Computed values

formula, space group, method, remark, result
KCaOs4P4, Cmmm, r2SCAN+rVV10, -, atomic volume 17.9 A^3/atom
Zr2CaN2, No. 166, r2SCAN meta-GGA, -, atomic volume 15.7 A^3/atom
Ag3CsO2, No. 164, HSE06 hybrid DFT, -, theoretical smallest direct gap 2.82 eV
Fe2AgNa3O6, No. 164, r2SCAN+U, the magnetic order is undecided, magnetic moment per atom 0.17 μ_B/atom